Simulation summary

Task: estimate the DFT (r2SCAN) result for orthorhombic ZrO2 [Pca21] (polar orthorhombic phase (b < c < a), tension in the [001] direction, other stresses zero).
Answer: length of the most stretched Zr–O bond at 0% tensile strain 2.158 Å, length of the most stretched Zr–O bond at 1% tensile strain 2.165 Å, length of the most stretched Zr–O bond at 2.5% tensile strain 2.183 Å, length of the most stretched Zr–O bond at 5% tensile strain 2.232 Å, length of the most stretched Zr–O bond at 6.2% tensile strain 2.279 Å and length of the most stretched Zr–O bond at 7.5% tensile strain 2.332 Å